Compound  Space group  Case  Method  Remark  Change in the relaxed work of separation per Zn atom (its segregation energy from the crystal to the new surface, negative if it embrittles) [eV]  Relative change in the relaxed work of separation (from the pure crystal's) [%]
Al  Fm-3m  cleavage through a sheet of Zn on Al sites in the (111) plane, 3.63 Zn per nm² or 1 per 4 primitive cells of the plane, neutral cell, cut between atomic planes 2.30 Å apart  PBEsol on rescaled r²SCAN geometries  the same calculation in r2SCAN missed its lab check  -0.06  -1.9